amorphous InGaZnO4 of low density (5.53 g/cm³), O atom (neighbours Ga at 1.83 Å (which has 4 O), Ga at 1.90 Å (5 O), Zn at 1.97 Å (4 O)), defect-free, quenched sample 4, 1 eV broadening, energy scale calibrated to ZnO's measured peak by r²SCAN with half a core hole (remark: such values missed their lab check; a learned potential made the glass) -> onset of the O K-edge absorption (where the cross-section reaches 0.25 Mb) 532.99 eV, centroid of the O K-edge absorption (over 528 to 548 eV) 539.13 eV, peak energy of the O K-edge absorption (1st of 3 peaks) 535.6 eV, peak energy of the O K-edge absorption (2nd of 3 peaks) 538.1 eV, peak energy of the O K-edge absorption (3rd of 3 peaks) 541.4 eV